DFT results

Hf3SiC [Cmcm] by r2SCAN -> calculated bandgap energy 0.0 eV
Nb2Mn5AlB2 [P4/mbm] by r2SCAN -> magnitude of the Al quadrupole coupling constant 1.26 MHz, highest nuclear quadrupole resonance frequency of aluminum 0.377 MHz, V_zz(B) -0.52 ×10²¹ V/m², EFG asymmetry (B) 0.06, magnitude of the B quadrupole coupling constant 0.514 MHz, highest nuclear quadrupole resonance frequency of boron 0.257 MHz
PrCu4Al8 [I4/mmm] by r2SCAN -> CIELAB lightness L* 83, a* 1, CIELAB yellow-blue coordinate b* -2, C* 3
Pd2TiSn [P4/mmm] by r2SCAN -> ΔE_f -0.5 eV/atom
In5GaS6 [P21/m] by r2SCAN -> electron effective mass along the b axis 0.28 m₀, effective electron mass at 6° to the c direction 0.35 m₀, electron effective mass at 6° from the normal to the bc plane 0.67 m₀
YMg3Ag4 [P4/mmm] by r2SCAN -> G 28.7 GPa, Young's modulus of elasticity 75.6 GPa, Poisson ratio (ν) 0.32, volumetric mass density 6.23 g/cm3, bulk modulus −V(∂P/∂V) 69.1 GPa, universal anisotropy index A^U 0.91
Na2Pb(CO3)2 [R-3] by r2SCAN -> m_e* 0.77 m₀
NdOs4P12 [Im-3] by r2SCAN -> C11 347 GPa, C12 108 GPa, C44 121 GPa
Mg5HfIr6 [Cmmm] by r2SCAN -> resistivity × MFP, worst axis 10.3 ×10⁻¹⁶ Ω m²
beta-silver iodate by r²SCAN+rVV10 -> V_zz(Ag) -6.49 ×10²¹ V/m², EFG asymmetry (Ag) 0.73, V_zz(I) -53.3 ×10²¹ V/m², EFG asymmetry (I) 0.08, magnitude of the I quadrupole coupling constant 887 MHz, highest nuclear quadrupole resonance frequency of iodine 266 MHz
C8H7KO2S [P21/c] by r²SCAN+rVV10 -> hydrostatic pressure coefficient of the energy gap -26.2 meV/GPa, calculated dE_g/d ln V 0.38 eV, calculated logarithmic volume derivative of the minimum direct bandgap 0.33 eV, bulk modulus −V(∂P/∂V) 14.7 GPa
Na4TlRh3O8 [R-3m] by r2SCAN -> ΔE_f -1.3 eV/atom
TiPdGe [P63mc] by r2SCAN -> free-carrier plasma frequency 2.48 eV, √⟨v_F²⟩ 4.18 ×10⁵ m/s, electrical resistivity times electron MFP 36.2 ×10⁻¹⁶ Ω m², lowest free-carrier plasma energy 2.13 eV, maximum plasma energy ħω_p 2.64 eV, resistivity–mean free path product along the best axis 34.3 ×10⁻¹⁶ Ω m²
FrH2PO2 [Pnma] by r2SCAN -> ΔE_f -1.4 eV/atom
Y2Hf4Al3N3 [C2/c] by r2SCAN -> resistivity × MFP, worst axis 40.6 ×10⁻¹⁶ Ω m², charge-current spin polarization P_j 15 %
Ta4Nb3Mo [P4/mmm] by r2SCAN -> d_NN(Ta–Mo) 2.79 Å, d_NN(Ta–Nb) 2.84 Å
Sc2PtB6 [Pbam] by r2SCAN -> closest B–B contact distance 1.70 Å, d_NN(Pt–B) 2.30 Å, d_NN(Sc–B) 2.49 Å
KBa3TaO6 [R-3c] by r2SCAN -> V_zz(O) -1.00 ×10²¹ V/m², EFG asymmetry (O) 0.70, magnitude of the O quadrupole coupling constant 0.618 MHz, highest nuclear quadrupole resonance frequency of oxygen 0.172 MHz
Ru2MoGe [P4/mmm] by r2SCAN -> bare intraband plasma frequency ħω_p 6.18 eV, lowest unscreened intraband plasma energy over electric-field directions 4.42 eV, solar absorptivity of the opaque material 39 %, luminous transmittance T_lum for a 10 nm thin film 15 %, width of the hyperbolic region 0.00 eV, ⟨ε_2^inter⟩ (800–2500 nm) 25
RhPt3B [Immm] by r2SCAN -> CIELAB lightness L* 82, a* 1, CIELAB yellow-blue coordinate b* 8, C* 8
Tm3PbC [Pm-3m] by r2SCAN -> d_NN(Tm–C) 2.40 Å, d_NN(Tm–Pb) 3.40 Å
ScZrTe [P4/nmm] by r2SCAN -> ΔE_f -0.8 eV/atom
Sn2TaNbS4 [P-6m2] by r2SCAN -> number of electrons in occupied 5s states per Sn atom 1.7, occupied Sn 5s band centre relative to E_F -6.58 eV, number of electrons in occupied 5p states per Sn atom 2.1, number of electrons in occupied 5d states per Ta atom 4.0, number of electrons in occupied 4d states per Nb atom 4.2, occupied Nb 4d band centre relative to E_F -3.14 eV
La6GeN4 [Cmcm] by r2SCAN -> number of electrons in occupied 5d states per La atom 1.7, occupied La 5d band centre relative to E_F -2.26 eV, number of electrons in occupied 4f states per La atom 0.2, occupied La 4f band centre relative to E_F -2.20 eV, number of electrons in occupied 4s states per Ge atom 1.4, occupied Ge 4s band centre relative to E_F -7.83 eV
BaCuO2 [P63/mmc] by r2SCAN -> ΔE_f -1.7 eV/atom
K3SiSe3 [C2/m] by r²SCAN+rVV10 -> Pugh ratio (K/G) 1.65, longitudinal sound velocity 3.68 km s⁻¹, v_t 2.13 km s⁻¹, average sound speed v_avg 2.36 km s⁻¹, Debye temperature T_D 226 K, minimum lattice thermal conductivity 0.46 W/(m·K)
Sc3Ru3GeAs2 [P-62m] by r2SCAN -> ε″ (interband, 0.5 eV) 6.6, ε″ (interband, 0.75 eV) 9.1, ε″ (interband, 1 eV) 9.6, ε″ (interband, 1.25 eV) 13, ε″ (interband, 1.5 eV) 20, ε″ (interband, 2 eV) 19
RhPd3Sn2 [Pmc21] by r2SCAN -> number of electrons in occupied 5p states per Sn atom 2.5, occupied Sn 5p band centre relative to E_F -4.06 eV
Cu3Au2Ga [Cmmm] by r2SCAN -> V_zz(Ga) 0.29 ×10²¹ V/m², EFG asymmetry (Ga) 0.43, magnitude of the Ga quadrupole coupling constant 1.19 MHz, highest nuclear quadrupole resonance frequency of gallium 0.612 MHz
CrPdAl2 [P4/mmm] by r2SCAN -> bare intraband plasma frequency ħω_p 4.27 eV, lowest unscreened intraband plasma energy over electric-field directions 2.73 eV, lowest plasmon frequency 17.85 eV, solar absorptivity of the opaque material 50 %, luminous transmittance T_lum for a 10 nm thin film 27 %, width of the hyperbolic region 0.00 eV
NbPtCuZn [F-43m] by r2SCAN -> density of states at the Fermi level with spin-orbit coupling 0.20 per eV per atom, cohesive energy E_c including the spin-orbit interaction 4.57 eV/atom
SrCoGa2 [Cmcm] by r2SCAN -> number of electrons in occupied 3d states per Co atom 7.9, occupied Co 3d band centre relative to E_F -2.04 eV, number of electrons in occupied 4s states per Ga atom 1.3, occupied Ga 4s band centre relative to E_F -6.37 eV, number of electrons in occupied 4p states per Ga atom 2.5, occupied Ga 4p band centre relative to E_F -2.72 eV